Calculated properties

At the r2SCAN level, amorphous Si50B21La17Sr12 oxide (remark: a learned potential made the glass) shows a dielectric constant κ (static) of 8.61.

At the r²SCAN+rVV10 level, glassy Zr0.69Ti0.31O2 (remark: a learned potential made the glass) shows a density ρ of 5.031 g/cm3, a Young modulus of 142 GPa, a mean cation coordination number of 6.32, an average bond length d_avg of 2.082 Å and a formation energy per atom (E_form) of -3.55 eV per atom.